DFT results

Task: estimate the SCAN result for GeSi3O8 (P312, #149).
Answer: electron band mass 0.68 m_0

Q: What does r2SCAN+D3(BJ)-ATM give for W3ReS8 (Pmm2) (+2.4% uniaxial strain along [001])?
A: The volume is 18.4 Å³/atom.

Task: estimate the DFT (r2SCAN) result for HfTiO4 (Pmc2_1, #26) (+0.75% biaxial strain in the (100) plane).
Answer: volume 18.6 Å³/atom

Task: estimate the GW (G0W0@PBE) result for TlGaF4 (I-4m2, #119).
Answer: theoretical E_gap 7.46 eV

Q: What does DFT (PBEsol) give for Hf3TiO8 (P-43m, #215)?
A: The theoretical E_gap is 3.45 eV.

Task: estimate the PET-OMat-S (machine-learned potential) result for MgGeSb2 (R-3m, #166).
Answer: volume 25.5 Å³/atom

Q: What does vdW-DF-cx give for Ag3Cu5O4 (Cm, #8) (+3% biaxial strain in the (001) plane) (remark: doubtful: the gap is so narrow that the bands may be inverted)?
A: The directionally averaged hole effective mass (harmonic mean) is 1.048 m_0.

Q: What does DFT (PBE) give for InGaAl2Se6 (Cm, #8)?
A: The calculated density is 4.575 g/cc, the average nearest-neighbour interatomic distance is 2.467 angstrom, the lattice parameter a is 18.71 angstrom, the b-axis lattice constant is 3.816 angstrom, the c-axis length is 7.394 angstrom and the cell angle beta (conventional cell) is 101.7 deg.

Q: What does DFT (PBEsol) give for Cu2CoSnS4 (C2) (on the lattice of Cu2CoSnSe4)?
A: The theoretical E_gap is 0.00 eV.

Q: What does GLLB-SC give for MgCdSe2 (R3m, #160)?
A: The theoretical smallest direct gap is 2.525 eV.

Q: What does DFT (PBEsol) give for Tl3AsSe2S (Cm) (+1.5% biaxial strain in the (001) plane) (remark: doubtful: the gap is so narrow that the bands may be inverted)?
A: The directionally averaged hole effective mass (harmonic mean) is 0.281 m_0.

Task: estimate the DFT (PBEsol) result for SrCaTi2O6 (I4mm) (remark: doubtful).
Answer: directionally averaged hole effective mass (harmonic mean) 1.234 m_0

Q: What does CHGNet 0.3.0 (machine-learned potential) give for high quartz (SiO2) (+1.5% uniaxial strain along [1-100])?
A: The total energy per atom referenced to zero strain is 1.044 meV atom⁻¹ and the uniaxial normal stress (compression negative) is 1.592 GPa.

Task: estimate the SevenNet-l3i5 (machine-learned potential) result for Au2PdInSn4 (P2/m, #10) (+1.5% biaxial strain in the (001) plane).
Answer: total energy per atom referenced to zero strain 1.812 meV atom⁻¹ and mean in-plane stress σ_∥ (positive = tensile) 0.791 GPa

Task: estimate the DFT (r2SCAN) result for Zn2InSc3O8 (R-3m, #166) (remark: doubtful).
Answer: E_f -2.84 eV atom⁻¹

Task: estimate the PET-OMat-S (machine-learned potential) result for Sc5Al3N8 (C2/m, #12) (remark: without LO-TO splitting).
Answer: highest Γ-point phonon frequency 696 cm⁻¹

Q: What does PET-OMat-S (machine-learned potential) give for Nb2WCrN2 (P4mm)?
A: The volume is 12.0 Å³/atom.

Task: estimate the PET-OMat-S (machine-learned potential) result for In2GaAlSbAs3 (Cm, #8).
Answer: volume 28.2 Å³/atom

Task: estimate the DFT (r2SCAN) result for PbBiFeTiO6 (Imm2, #44) (-1.5% biaxial strain in the (100) plane).
Answer: longest Pb–neighbour distance in the first coordination sphere 2.802 angstrom and ε_zz (z normal to the (100) plane) 0.799 %

Q: What does PBE+D3(BJ) give for W2SSe3 (P-3m1, #164)?
A: The directionally averaged hole effective mass (harmonic mean) is 0.858 m_0.

Task: estimate the GFN1-xTB (tight binding) result for NbWS4 (P-6m2) (-0.8% biaxial strain in the (0001) plane).
Answer: theoretical E_gap 0.00 eV

Task: estimate the SevenNet-0+D3(BJ) (machine-learned potential) result for an isolated sheet of HfSe2 (-0.8% biaxial strain in its plane).
Answer: lowest zone-center optical phonon frequency (negative if imaginary) 103.3 cm⁻¹

Task: estimate the DFT (PBE) result for MgZnO2 (R-3m) (+4.5% uniaxial strain along [0001], other dimensions held).
Answer: total energy per atom referenced to zero strain 17.57 meV atom⁻¹ and uniaxial normal stress (compression negative) 12.77 GPa

Task: estimate the vdW-DF-cx result for ZrNi4Zn (F-43m, #216) (-0.8% biaxial strain in the (110) plane).
Answer: theoretical E_gap 0.00 eV